Formula; Space group; Functional; Result
tetragonal Co1 Ni9 Pd2; P4/mmm; EAM (force field); "elastic constant C44 98.53 GPa; Poisson's ratio (Hill average) 0.322; longitudinal speed of sound in a polycrystal 5.197 km/s; transverse speed of sound in a polycrystal 2.665 km/s; elastic Debye temperature 391.8 K"
BiGaCl6; R-3; r²SCAN; volume 25.0 Å³ per atom